According to r2SCAN+rVV10, a surface F atom (bonded to Si, and to Zr of the adsorbate; level with the adsorbate-free surface's top heavy atom) beside intact adsorbed ZrCl4 on F-covered α-cristobalite SiO2(101) (F coverage = 4.9 nm⁻²) (areal coverage of 0.61 per square nanometer) has an internuclear distance of the fluorine-silicon bond of 1.60 angstrom and a bond length between surface F and adsorbate Zr of 2.58 angstrom.

At the PBEsol at r2SCAN's lattice level, the (F_i–F_i) defect complex in Si (q = 0, point group C_2h) (remark: further local modes may be missing) shows a d(F–Si) (2nd shortest bond at the defect, 64-site cell, 1 k-point) of 1.786 angstrom and a shortest F–Si bond length at the defect (64-site supercell, single k-point) of 1.786 angstrom.

At the PBEsol at r2SCAN's lattice level, F on C's site next to Ti on Si's site in 4H-SiC (P63mc) (4H polytype, charge -1, C1 symmetry) shows a F–Si bond length at the defect of 1.637 angstrom.